Simulation summary

Compound & System & Theory & Remark & Result \\
\hline
a-InGaZnO₄ model prepared by cooling at 270 K/ps & Zn atom (bonded to 4 O; 3.90 Å from the defect) at interstitial H (charge -1; as H on metal; nearest metals Zn at 1.7 Å, In at 1.8 Å, Ga at 2.5 Å, Zn at 3.3 Å and Zn at 3.3 Å) & DFT (r2SCAN) & such values missed their lab check; a learned potential made the glass; usually not the lowest form at this charge & quadrupole coupling C_Q of ⁶⁷Zn 24.9 MHz; field-gradient asymmetry η 0.46 \\
amorphous 3:1:2 indium-gallium-zinc oxide & Zn atom (bonded to 4 O at 1.91 to 1.99 Å), defect-free, melt-quenched sample 2 & HSE06 on r2SCAN geometries & such values missed their lab check; a learned potential made the glass & quadrupole coupling C_Q of ⁶⁷Zn -20.1 MHz \\
amorphous 5:1:6 indium-gallium-zinc oxide & Zn atom (bonded to 4 O; 2.80 Å from the defect) at interstitial H (charge -1; as a hydroxyl; nearest metals Zn at 2.3 Å, Zn at 2.4 Å, Zn at 2.8 Å, Zn at 2.8 Å and In at 2.8 Å) & HSE06 on r2SCAN geometries & such values missed their lab check; a learned potential made the glass; it may ionize in a larger cell; metals trap two of the electrons, and in HSE06 such forms are almost never as stable as charge +1; includes a lasting rearrangement of the glass & quadrupole coupling C_Q of ⁶⁷Zn 22.7 MHz \\
amorphous 2:1:1 indium-gallium-zinc oxide & Zn atom (bonded to 3 O at 1.87 to 2.03 Å), defect-free, melt-quenched sample 2 & DFT (r2SCAN) & such values missed their lab check; a learned potential made the glass & quadrupole coupling C_Q of ⁶⁷Zn 47.2 MHz; field-gradient asymmetry η 0.47 \\
amorphous 2:1:3 indium-gallium-zinc oxide & Zn atom (bonded to 4 O; 3.55 Å from the defect) at an O vacancy holding one H (charge -1; as H on metal; the missing O was bonded to 1 In, 2 Ga and 1 Zn; nearest metals Ga at 1.3 Å, In at 1.7 Å, Zn at 2.7 Å, Ga at 3.1 Å and Zn at 3.3 Å) & LAK on r2SCAN geometries & such values missed their lab check; a learned potential made the glass; metals trap two of the electrons, and in HSE06 such forms are almost never as stable as charge +1; the sign means little, as η is near 1 & quadrupole coupling C_Q of ⁶⁷Zn 12.6 MHz \\
amorphous Ga-Zn oxide (Ga:Zn = 2:1) & Zn atom (bonded to 4 O; 3.72 Å from the defect) at an O vacancy holding one H (charge -1; as H on metal; the missing O was bonded to 2 Ga and 2 Zn; nearest metals Ga at 1.1 Å, Ga at 1.7 Å, Zn at 2.5 Å, Ga at 3.2 Å and Zn at 3.4 Å) & HSE06 on r2SCAN geometries & such values missed their lab check; a learned potential made the glass; metals trap two of the electrons, and in HSE06 such forms are almost never as stable as charge +1; includes a lasting rearrangement of the glass & quadrupole coupling C_Q of ⁶⁷Zn -25.3 MHz \\
amorphous In-Zn oxide (In:Zn = 1:3) & Zn atom (bonded to 4 O; 3.93 Å from the defect) at an O vacancy holding one H (charge +1; as H on metal; the missing O was bonded to 3 In and 1 Zn; nearest metals Zn at 2.0 Å, In at 2.1 Å, In at 2.2 Å, In at 2.7 Å and Zn at 2.8 Å) & LAK on r2SCAN geometries & such values missed their lab check; a learned potential made the glass & quadrupole coupling C_Q of ⁶⁷Zn -24.8 MHz \\
amorphous 2:3:1 indium-gallium-zinc oxide & Zn atom (bonded to 4 O at 1.91 to 2.07 Å), defect-free, melt-quenched sample 1 & r2SCAN with semicore states & such values missed their lab check; a learned potential made the glass & quadrupole coupling C_Q of ⁶⁷Zn -27.8 MHz \\
amorphous In-Ga-Zn oxide (In:Ga:Zn = 4:2:3) & Zn atom (bonded to 5 O; 3.11 Å from the defect) at an O vacancy (charge 0; the missing O was bonded to 3 In and 1 Zn; nearest metals In at 1.7 Å, In at 2.1 Å, Zn at 2.4 Å, In at 2.7 Å and Zn at 3.1 Å) & DFT (r2SCAN) & such values missed their lab check; a learned potential made the glass; it may ionize in a larger cell & quadrupole coupling C_Q of ⁶⁷Zn -13.0 MHz; field-gradient asymmetry η 0.87 \\
amorphous 1:3:6 indium-gallium-zinc oxide & Zn atom (bonded to 4 O; 3.31 Å from the defect) at an O vacancy holding one H (charge +1; as H on metal; the missing O was bonded to 2 Ga and 2 Zn; nearest metals Ga at 1.9 Å, Zn at 2.1 Å, Zn at 2.5 Å, Ga at 3.0 Å and Zn at 3.1 Å) & HSE06 on r2SCAN geometries & such values missed their lab check; a learned potential made the glass & quadrupole coupling C_Q of ⁶⁷Zn 25.5 MHz \\
amorphous In-Ga-Zn oxide (In:Ga:Zn = 1:1:4) & Zn atom (bonded to 4 O; 3.77 Å from the defect) at an O vacancy holding one H (charge +1; as H on metal; the missing O was bonded to 4 Zn; nearest metals Zn at 2.0 Å, Zn at 2.0 Å, Zn at 2.0 Å, Zn at 3.0 Å and Zn at 3.4 Å) & DFT (r2SCAN) & such values missed their lab check; a learned potential made the glass & quadrupole coupling C_Q of ⁶⁷Zn 20.2 MHz; field-gradient asymmetry η 0.73 \\
amorphous Ga-Zn oxide (Ga:Zn = 1:1) & Zn atom (bonded to 3 O; to 4 O without the defect; 2.50 Å from the defect) at an O vacancy (charge 0; the missing O was bonded to 1 Ga and 3 Zn; nearest metals Ga at 1.6 Å, Zn at 1.8 Å, Zn at 2.5 Å, Zn at 2.7 Å and Ga at 3.6 Å) & LAK on r2SCAN geometries & such values missed their lab check; a learned potential made the glass & quadrupole coupling C_Q of ⁶⁷Zn 46.8 MHz \\
amorphous 1:1:2 indium-gallium-zinc oxide & Zn atom (bonded to 4 O at 1.89 to 2.01 Å), defect-free, melt-quenched sample 6 & HSE06 on r2SCAN geometries & such values missed their lab check; a learned potential made the glass & quadrupole coupling C_Q of ⁶⁷Zn -21.7 MHz \\
a-InZnO (In:Zn = 1:2) & Zn atom (bonded to 4 O at 1.96 to 2.09 Å), defect-free, melt-quenched sample 1 & LAK on r2SCAN geometries & such values missed their lab check; a learned potential made the glass & quadrupole coupling C_Q of ⁶⁷Zn 17.1 MHz \\
a-InZnO (In:Zn = 1:1) & Zn atom (bonded to 4 O; 3.87 Å from the defect) at an O vacancy (charge 0; the missing O was bonded to 3 In and 1 Zn; nearest metals Zn at 1.9 Å, In at 2.1 Å, In at 2.2 Å, In at 2.7 Å and Zn at 3.3 Å) & HSE06 on r2SCAN geometries & such values missed their lab check; a learned potential made the glass; the structure isn't a minimum in HSE06; it may ionize in a larger cell & quadrupole coupling C_Q of ⁶⁷Zn 19.8 MHz \\
amorphous 2:1:2 indium-gallium-zinc oxide & Zn atom (bonded to 4 O; 3.95 Å from the defect) at an O vacancy holding one H (charge -1; as H on metal; the missing O was bonded to 1 In, 1 Ga and 1 Zn; nearest metals Ga at 1.8 Å, Zn at 2.0 Å, In at 2.5 Å, Zn at 3.0 Å and Zn at 3.3 Å) & DFT (r2SCAN) & such values missed their lab check; a learned potential made the glass; it may ionize in a larger cell; metals trap two of the electrons, and in HSE06 such forms are almost never as stable as charge +1; includes a lasting rearrangement of the glass & quadrupole coupling C_Q of ⁶⁷Zn 17.9 MHz; field-gradient asymmetry η 0.89 \\
a-InZnO (In:Zn = 1:5) & Zn atom (bonded to 4 O; 3.66 Å from the defect) at an O vacancy (charge 0; the missing O was bonded to 1 In and 4 Zn; nearest metals Zn at 1.7 Å, Zn at 1.7 Å, In at 2.3 Å, Zn at 2.3 Å and Zn at 2.4 Å) & HSE06 on r2SCAN geometries & such values missed their lab check; a learned potential made the glass; it may ionize in a larger cell & quadrupole coupling C_Q of ⁶⁷Zn -17.9 MHz \\
amorphous In-Ga-Zn oxide (In:Ga:Zn = 1:3:2) & Zn atom (bonded to 4 O at 1.90 to 2.00 Å), defect-free, quenched sample 3 & HSE06 on r2SCAN geometries & such values missed their lab check; a learned potential made the glass & quadrupole coupling C_Q of ⁶⁷Zn 19.1 MHz \\
amorphous In-Zn oxide (In:Zn = 2:1) & Zn atom (neighbours O at 2.04, 2.04, 2.07 and 2.20 Å; H at 1.72 Å; nearest metal Zn at 2.86 Å; 1.72 Å from the defect) at an O vacancy holding two H (charge +2; as one H on metal and a hydroxyl; the missing O was bonded to 2 In and 2 Zn; nearest metals In at 2.0 Å, Zn at 2.1 Å, In at 2.7 Å, Zn at 3.3 Å and Zn at 3.4 Å) & LAK on r2SCAN geometries & such values missed their lab check; a learned potential made the glass & quadrupole coupling C_Q of ⁶⁷Zn -15.0 MHz; field-gradient asymmetry η 0.43 \\
amorphous 5:1:3 indium-gallium-zinc oxide & Zn atom (bonded to 4 O; 2.64 Å from the defect) at interstitial H (charge -1; as a hydroxyl; nearest metals Zn at 2.4 Å, In at 2.6 Å, Zn at 2.6 Å, In at 2.7 Å and Zn at 2.9 Å) & DFT (r2SCAN) & such values missed their lab check; a learned potential made the glass; it may ionize in a larger cell; metals trap two of the electrons, and in HSE06 such forms are almost never as stable as charge +1; includes a lasting rearrangement of the glass & quadrupole coupling C_Q of ⁶⁷Zn 15.6 MHz; field-gradient asymmetry η 0.13 \\
amorphous 2:2:1 indium-gallium-zinc oxide & Zn atom (bonded to 4 O; 3.67 Å from the defect) at interstitial H (charge -1; as H on metal; nearest metals In at 1.8 Å, In at 2.1 Å, Ga at 3.3 Å, Zn at 3.4 Å and In at 3.6 Å) & LAK on r2SCAN geometries & such values missed their lab check; a learned potential made the glass; usually not the lowest form at this charge & quadrupole coupling C_Q of ⁶⁷Zn 25.6 MHz \\
amorphous Ga-Zn oxide (Ga:Zn = 1:5) & Zn atom (bonded to 4 O; 3.74 Å from the defect) at interstitial H (charge -1; as a hydroxyl; nearest metals Zn at 2.4 Å, Zn at 2.4 Å, Zn at 2.6 Å, Zn at 2.6 Å and Zn at 2.7 Å) & LAK on r2SCAN geometries & such values missed their lab check; a learned potential made the glass; metals trap two of the electrons, and in HSE06 such forms are almost never as stable as charge +1; includes a lasting rearrangement of the glass; the sign means little, as η is near 1 & quadrupole coupling C_Q of ⁶⁷Zn -22.7 MHz \\
amorphous In-Ga-Zn oxide (In:Ga:Zn = 4:1:1) & Zn atom (bonded to 5 O; 3.89 Å from the defect) at interstitial H (charge -1; as H on metal; nearest metals Zn at 1.7 Å, Ga at 1.7 Å, Zn at 2.3 Å, Zn at 2.7 Å and Ga at 3.1 Å) & LAK on r2SCAN geometries & such values missed their lab check; a learned potential made the glass; usually not the lowest form at this charge & quadrupole coupling C_Q of ⁶⁷Zn -22.1 MHz \\